Computed values

| compound | symmetry | case | method | minimum Mo–Mo separation [Å] |
|---|---|---|---|---|
| Hf10MoGe5 | C2/m, No. 12 | small pair separation | r²SCAN | 3.189 |